DFT results

1. cubic Pb2ScNbO6 [Fm-3m]: HSE06+BSE BSE refractive index at 589 nm 2.816
2. YbBr₂ (ytterbium(II) bromide) [Pnnm]: HSE06+BSE BSE refractive index at 589 nm 1.987
3. Lu₆TeO₁₂ [R3̄]: HSE06+BSE BSE refractive index at 589 nm 1.989
4. LuTaN2O [P21/c]: HSE06+BSE BSE refractive index at 589 nm 2.918
5. BaCa₅ZrO₈ [Immm]: HSE06+BSE BSE refractive index at 589 nm 1.976
6. alpha-PbO2-type stannic oxide [Pbcn]: HSE06+BSE BSE refractive index at 589 nm 2.104 [observed: SnO2 (rutile, P42/mnm): refractive index = 2.006]
7. Ag₄SF₂ [I4/mmm]: HSE06+BSE BSE refractive index at 589 nm 2.439
8. BeCdO₂ [I4̄2d]: HSE06+BSE BSE refractive index at 589 nm 2.219
9. ZnAl₂SnO₆ [R3], R3 configuration, 100% heteroatomic pairs: HSE06+BSE BSE refractive index at 589 nm 1.911
10. rock-salt barium sulphide: G0W0+BSE BSE refractive index at 589 nm 2.248 [observed: refractive index = 2.155 (at 589 nm, 298 K)]
11. paraelectric barium monoaluminate, uniaxial [0001] strain of -1.2%: HSE06+BSE BSE refractive index at 589 nm 1.793 [observed: unstrained BaAl2O4 (P63): refractive index = 1.683 (at 589 nm)]
12. Ca2CdO3 [Immm]: HSE06+BSE BSE refractive index at 589 nm 2.117
13. Cd2HfTiO6 [R3], +3% uniaxial strain along [0001], other dimensions held: HSE06+BSE BSE refractive index at 589 nm 2.314
14. Zn2P2O7 [P21/c]: HSE06+BSE BSE refractive index at 589 nm 1.752
15. Pb2ScTaO6 [Pmm2]: G0W0+BSE BSE refractive index at 589 nm 2.615 [observed: Pb2ScTaO6 (perovskite): refractive index = 2.443 (single crystal, at 700 nm, prism critical angle)]
16. CaZnSiGeN₄ [I4̄], +2% (001) biaxial strain, out-of-plane dimension fixed: HSE06+BSE BSE refractive index at 589 nm 2.394
17. beta-NaFeO2-type magnesium silicon nitride, uniaxial [001] strain of +1.6%: HSE06+BSE BSE refractive index at 589 nm 2.157
18. MgZnS₂ [Pmc2₁], [010] axis strained by -3.6%, remaining dimensions unchanged: HSE06+BSE BSE refractive index at 589 nm 2.396
19. Pb₂HfTiO₆ [P4/mmm], P4/mmm configuration, 33% heteroatomic pairs: HSE06+BSE BSE refractive index at 589 nm 2.659
20. HfZr2GeO8 [Cmmm]: HSE06+BSE BSE refractive index at 589 nm 2.128
21. LiLuO₂ [I4₁/amd]: HSE06+BSE BSE refractive index at 589 nm 1.984
22. Al₂Br₃I₃ [P6̄], under 3 GPa pressure: HSE06+BSE BSE refractive index at 589 nm 2.307
23. La₂Zr₂O₇ (lanthanum zirconate) [C2/m]: G0W0+BSE BSE refractive index at 589 nm 2.002
24. Mg3MnO4 [Cmmm]: HSE06+BSE BSE refractive index at 589 nm 1.821
25. Sr2GeO4 [Fddd], +1.6% uniaxial strain along [100]: HSE06+BSE BSE refractive index at 589 nm 1.863
26. B2 magnesia, under 8 GPa pressure: HSE06+BSE BSE refractive index at 589 nm 1.930 [observed: MgO (Fm-3m) at ambient pressure: refractive index = 1.736 (mean index)]
27. Na₂SrSe₂ [P3̄m1], +2% isotropic strain within the (112̄0) plane: HSE06+BSE BSE refractive index at 589 nm 2.504
28. BaPbAl4S8 [P422]: HSE06+BSE BSE refractive index at 589 nm 2.608
29. Sr₂Y₂O₅ [P4/mmm]: HSE06+BSE BSE refractive index at 589 nm 2.061
30. Ga₂O₃ (gallium(III) oxide) [Cmcm], in the unit cell of Al₂O₃: G0W0+BSE BSE refractive index at 589 nm 1.979 [observed: unstrained Ga2O3 (C2/m): refractive index = 1.92 (at 589 nm)]
31. Cd4TaNbO9 [P3c1]: HSE06+BSE BSE refractive index at 589 nm 2.194
32. RbCdCl₂Br [P4/mmm], [001] axis strained by +2%, remaining dimensions unchanged: HSE06+BSE BSE refractive index at 589 nm 2.038